Formula & System & Theory & Remark & Activation energy for reaction out of the adsorbed state from the Arrhenius equation at 250 °C [eV] & log10(ν / s⁻¹) of the reaction out of the adsorbed state at 250 °C & Common logarithm of the forward reaction rate coefficient (per second, from the adsorbed state) at 250 °C & log10(k_−1/s⁻¹) for the reverse step at 250 °C & log10 of the reaction probability per surface collision at 250 °C \\
\hline
amorphous SiO2 with 4.1 OH/nm² & reaction O-H* + Hf(NMe2)4 → O-Hf(NMe2)3* + HNMe2 (Hf(NMe2)4 = tetrakis(dimethylamido)hafnium) at a full inhibitor layer of 2,2,6,6-tetramethyl-3,5-heptanedione (enol) (bound by Hthd + OH* → C11H19O2* + H2O; 1.4 per nm²), supercell area 1.45 nm², p_gas = 10 Pa & transition-state theory on r²SCAN+rVV10 & not checked against measurements; from a constrained structure, not a true saddle; one patch of a glass that a learned potential made; the reference layer relaxed to a lower form; the slab has a lower form; with estimated vibrations & 1.23 & 9.9 & -1.9 & 4.1 & -13.5 \\